1. ZnO: r²SCAN, averaged at 300 K mean hole effective mass mh* 1.87 m_0; vs experimental value: hole mass = 0.59 m_e (wurtzite)